Crystal & System & Method & Remark & Initial-state ⟨E$_{B}$(defect) − E$_{B}$(no defect)⟩ for the O 1s level of the same atoms [eV] \\
\hline
amorphous InGaZnO4 of low density (4.75 g/cm³) & 11 O atoms (those within 4 Å of the defect) at an O vacancy (charge 0; the missing O was bonded to 1 In and 2 Ga; nearest metals Ga at 1.5 Å, In at 1.9 Å, Ga at 2.7 Å, Zn at 3.2 Å and Zn at 3.3 Å) & DFT (r2SCAN) & not checked against measurements; a learned potential made the glass & -0.10 \\